According to DFT-LDA, TaMoS2Se2 (R3m) has a DOS within ~0.2 eV of E$_F$ of 0.448 states/eV per atom.
At the AM05 level, W$_3$Ge (Pm$\bar{3}$n) shows a DOS within ~0.2 eV of E$_F$ of 0.476 states/eV per atom.
According to r2SCAN+SOC, AlPtTa$_6$ (Pm$\bar{3}$) has a DOS within ~0.2 eV of E$_F$ of 0.936 states/eV per atom.
At the TM level, MoTi4N5 (I4/mmm) (on the lattice of HfTi4N5) shows a DOS within ~0.2 eV of E$_F$ of 0.461 states/eV per atom.
At the SCAN+rVV10 level, IrNiBaSi$_2$ (I$\bar{4}$m2) shows a DOS within ~0.2 eV of E$_F$ of 0.474 states/eV per atom.
According to r2SCAN meta-GGA, Ni$_2$Pt$_3$Co$_2$ (Cm) has a DOS within ~0.2 eV of E$_F$ of 0.926 states/eV per atom, a spin polarization near the Fermi level of -64.59 % and a max. atomic spin moment m$_s$ of 2.053 Bohr magnetons.
At the DFT (PBEsol) level, CoZr$_2$Ge$_2$ (C2/m) (at 10 GPa) shows a DOS within ~0.2 eV of E$_F$ of 0.563 states/eV per atom.
According to r2SCAN+rVV10, Sn$_3$S$_2$Te$_4$ (P3m1) has a DOS within ~0.2 eV of E$_F$ of 0.223 states/eV per atom.
According to HISS, UV2 (P6/mmm) has a DOS within ~0.2 eV of E$_F$ of 0.801 states/eV per atom and an average band velocity magnitude at E$_F$ of 4.482 10⁵ m/s.
According to DFT (PBEsol), Sc$_2$S (P6$_3$mc) has a DOS within ~0.2 eV of E$_F$ of 0.883 states/eV per atom.
According to DFT-LDA, AlCu$_3$Ni (I4mm) (at 7.5 GPa) has a DOS within ~0.2 eV of E$_F$ of 0.414 states/eV per atom.
At the r2SCAN meta-GGA level, W4Mo3 (I4/mmm) (-1% uniaxial strain along [110]) (remark: doubtful) shows a DOS within ~0.2 eV of E$_F$ of 0.443 states/eV per atom.
According to mBEEF, NiPt$_7$ (Fm$\bar{3}$m) (-2% strain applied along the [111] axis) has a DOS within ~0.2 eV of E$_F$ of 1.468 states/eV per atom, a spin polarization near the Fermi level of -27.54 % and a max. atomic spin moment m$_s$ of 1.151 Bohr magnetons.
According to r2SCAN+SOC, InLa$_2$O$_2$ (I4/mmm) (remark: doubtful: the average over energy may be far from the value at the Fermi level itself, and can even change the other way) has a DOS within ~0.2 eV of E$_F$ of 0.873 states/eV per atom.
At the DFT (PBEsol) level, Nb3Ir (Pm-3n) (-2.4% biaxial strain in the (111) plane) shows a DOS within ~0.2 eV of E$_F$ of 0.691 states/eV per atom, an elastic strain energy of 21.90 meV per atom and an average in-plane stress (tensile positive) of -8.930 GPa.
At the LDA+U level, FeRu$_2$LaO$_6$ (R3) (remark: doubtful) shows a DOS within ~0.2 eV of E$_F$ of 0.594 states/eV per atom, a spin polarization near the Fermi level of 50.00 % and a max. atomic spin moment m$_s$ of 3.983 Bohr magnetons.